DFT results

Compound, Space group, System, Functional, Remark, Result
Zn4InGaO7, No. 194, -2.4% (11-20) biaxial strain, r2SCAN, -, lowest optical phonon at the zone centre (negative if imaginary) 23.84 cm⁻¹; mean electronic relative permittivity 4.114; long-wavelength refractive index (mean over directions) 2.028
AgInSn, No. 38, -, PET-OMat-S (machine-learned potential), doubtful: it relaxed to a cell whose proportions differ from the given one's by over 8%, lowest optical phonon at the zone centre (negative if imaginary) 41.82 cm⁻¹
KInC2O6, R-3, -, PBEsol, -, lowest optical phonon at the zone centre (negative if imaginary) 105.0 cm⁻¹; mean electronic relative permittivity 2.793; long-wavelength refractive index (mean over directions) 1.671; birefringence (extraordinary less ordinary index) -0.257
GeS2, No. 122, -, HSE06, -, lowest optical phonon at the zone centre (negative if imaginary) 97.55 cm⁻¹
RhSn2, No. 225, -1% (001) biaxial strain, PBEsol, -, lowest optical phonon at the zone centre (negative if imaginary) 138.6 cm⁻¹
1T-HfS2, -, +0.5% (0001) biaxial strain, PET-OMat-S+D3(BJ) (machine-learned potential), -, lowest optical phonon at the zone centre (negative if imaginary) 142.2 cm⁻¹
Cs3RbBr4, No. 65, -, PBEsol, -, lowest optical phonon at the zone centre (negative if imaginary) 25.71 cm⁻¹; mean electronic relative permittivity 2.640; long-wavelength refractive index (mean over directions) 1.625
Cu2CaGeTe4, No. 121, -, LDA, "doubtful: differences from other cells or methods may come from unequal k-meshes, smearings or other settings", lowest optical phonon at the zone centre (negative if imaginary) 16.43 cm⁻¹
Mg4STe3, No. 38, -, PET-OMat-S (machine-learned potential), -, lowest optical phonon at the zone centre (negative if imaginary) 33.75 cm⁻¹
MgCdInBi, No. 47, "ε_[001] = -2.4%, uniaxial", PBEsol, -, lowest optical phonon at the zone centre (negative if imaginary) 12.40 cm⁻¹
MoAs2, No. 194, at the lattice parameters of CrAs2, MACE-MPA-0 (machine-learned potential), doubtful: it relaxed to a cell whose proportions differ from the given one's by over 8%, lowest optical phonon at the zone centre (negative if imaginary) -35.07 cm⁻¹
PbBrI, No. 166, at 1 gigapascals, HSE06+D3, -, lowest optical phonon at the zone centre (negative if imaginary) 17.98 cm⁻¹
CaB2SnO6, No. 167, -, PBEsol, -, lowest optical phonon at the zone centre (negative if imaginary) 59.79 cm⁻¹
Sc6O, P-31m, at 2 GPa, r2SCAN, -, lowest optical phonon at the zone centre (negative if imaginary) 154.2 cm⁻¹
SrCr2Sb2, No. 164, -, HSE06, -, lowest optical phonon at the zone centre (negative if imaginary) 68.45 cm⁻¹
HfSi2, No. 180, -, PBEsol, -, lowest optical phonon at the zone centre (negative if imaginary) 99.44 cm⁻¹
Zn2SeTe, P4/mmm, -, PBEsol, -, lowest optical phonon at the zone centre (negative if imaginary) -64.11 cm⁻¹
ZnBi2ZrO6, No. 146, -, PBEsol, -, lowest optical phonon at the zone centre (negative if imaginary) 80.11 cm⁻¹; mean electronic relative permittivity 6.206; long-wavelength refractive index (mean over directions) 2.491; birefringence (extraordinary less ordinary index) -0.106
CrNi2Ag, P4/mmm, -, r2SCAN, -, lowest optical phonon at the zone centre (negative if imaginary) 100.5 cm⁻¹
Fe4Al3Si, No. 123, -, PET-OMat-S (machine-learned potential), -, lowest optical phonon at the zone centre (negative if imaginary) 128.5 cm⁻¹
MgZnSe2, No. 122, -, PET-OMAD-S (machine-learned potential), -, lowest optical phonon at the zone centre (negative if imaginary) 67.33 cm⁻¹; mean lattice thermal conductivity at 300 K 10.22 W/(m K); lattice thermal conductivity across the c axis at 300 K 10.31 W/(m K); lattice thermal conductivity along the c axis at 300 K 10.05 W/(m K); mean lattice thermal conductivity at 300 K with a single isotope of each element 10.57 W/(m K)
HfTeSe, No. 12, at 2 gigapascals, rVV10, -, lowest optical phonon at the zone centre (negative if imaginary) 56.42 cm⁻¹
Ag2Zn2TeO6, No. 12, at 16 gigapascals, r2SCAN, -, lowest optical phonon at the zone centre (negative if imaginary) 35.59 cm⁻¹
TiPd7, Fm-3m, -, PET-OMat-S (machine-learned potential), -, lowest optical phonon at the zone centre (negative if imaginary) 18.92 cm⁻¹
ThTeF2, Pmmn, -1.6% uniaxial strain along [001], HSE06, -, lowest optical phonon at the zone centre (negative if imaginary) 63.40 cm⁻¹
W2Rh, Fd-3m, -, HSE06, -, lowest optical phonon at the zone centre (negative if imaginary) 53.87 cm⁻¹
Li5GaO4, No. 10, -, SevenNet-l3i5 (machine-learned potential), -, lowest optical phonon at the zone centre (negative if imaginary) 113.7 cm⁻¹
Ga3BP4, P-4m2, +1.5% biaxial strain in the (001) plane, MACE-MPA-0+D3(BJ) (machine-learned potential), -, lowest optical phonon at the zone centre (negative if imaginary) 79.15 cm⁻¹
Pb6SSe3Te2, No. 12, -, PET-OMAD-S (machine-learned potential), -, lowest optical phonon at the zone centre (negative if imaginary) -25.60 cm⁻¹
C3Si, No. 51, -, PBEsol, -, lowest optical phonon at the zone centre (negative if imaginary) 236.1 cm⁻¹
TiNbMoSi, No. 99, -, PET-OMat-S (machine-learned potential), -, lowest optical phonon at the zone centre (negative if imaginary) 151.9 cm⁻¹
Ta3Nb5Pt2, No. 38, shear strain of +2.4% between the [010] and [100] directions, r2SCAN, -, lowest optical phonon at the zone centre (negative if imaginary) 50.96 cm⁻¹